Within GFN1-xTB (tight binding), Ga4Al3N2As5 [R3m] is found to have a V/N of 20 Å³/atom.
orthorhombic Ca2Ga3LaPdPt2 [Amm2, #38] (at 6 GPa) was studied in MACE-MPA-0 (machine-learned potential), where its V/N equals 20 Å³/atom.